crystal & symmetry & system & theory & remark & surface energy [J/m2] \\
\hline
tetragonal Hf3C2N & I4/mmm & (001) surface, 6.9 Å thick film & PET-MAD-S 1.6 (machine-learned potential) & - & 2.02 \\
trigonal ordered CdSe0.5Te0.5 & P3m1 & (11-20) surface, 9.1 Å thick film & MS2 & doubtful: it includes the strain energy of another functional's geometry & 0.23 \\